Crystal, Symmetry, System, Method, Remark, Result
Ti2PtPdIn2, P-6m2, -, rSCAN, -, V/N 17.3 Å³/atom
HfTiPb2O6, P4mm, -, r²SCAN, doubtful, crystal density 9.077 g/cm3; c-axis lattice parameter 8.412 Å; average of the 6 shortest interatomic distances from the Hf site 2.101 Å
ZnHg2MgTe4, P-4m2, -, r²SCAN, without LO-TO splitting, highest-frequency Γ mode without LO–TO splitting 270 1/cm
PdCaP, P63/mmc, -, GGA-PBEsol, -, "C33 96.03 GPa; C44 32.65 GPa; Drude plasma energy ħω_p averaged over directions 5.200 eV; intraband plasma frequency ωp (E ∥ ab) 6.229 eV; unscreened plasma frequency along c 1.877 eV; product of resistivity and electron mean free path, averaged over directions 12.79 10⁻¹⁶ Ω m²"
beta-Sn, -, -0.5% uniaxial strain along [001], LDA+SOC, -, lowest Γ-point phonon frequency excluding acoustic modes (imaginary reported as negative) 45.51 1/cm
Ga4AlAs5, I-4, -, r²SCAN, -, direction-averaged hole mass mh (harmonic mean) 0.153 m_e
In5NP3As, Imm2, -, LDA, doubtful: it includes the strain energy of another functional's geometry, E_form -0.12 eV atom⁻¹
ordered Mg0.5Zn0.5O, I41/amd, "-2.25% biaxial strain in the (001) plane, other dimensions held", PET-MAD-S 1.6+D3(BJ) (machine-learned potential), -, E_strain 12.84 meV atom⁻¹; average in-plane stress (σxx + σyy)/2 (tensile > 0) -10.37 GPa
Ru2TaMg, Fm-3m, -, HSE06, -, calculated band gap 0.00 eV
Al4Ga4TeSe7, P3m1, -1% uniaxial strain along [11-20], PET-MAD-S 1.6+D3(BJ) (machine-learned potential), -, lowest Γ-point phonon frequency excluding acoustic modes (imaginary reported as negative) 12.21 1/cm
CrWCl6, R-3, -, HISS, not the ground state, maximum local spin moment 2.759 Bohr magnetons
MgZnSe2, R3m, "-3.6% biaxial strain in the (0001) plane, other dimensions held", MGGAC, -, calculated band gap 3.34 eV
Ru2Mo, Cmcm, -, r²SCAN, -, DOS near EF (about ±0.2 eV) 0.951 states/eV per atom
Zn2MgP2, P-3m1, -, MS2, -, calculated band gap 0.81 eV
GaZn2AgSr, Imm2, -, r2SCAN+SOC, -, DOS near EF (about ±0.2 eV) 0.427 states/eV per atom
In2ScAlN4, R-3m, -, GGA-PBEsol, -, V/N 11.2 Å³/atom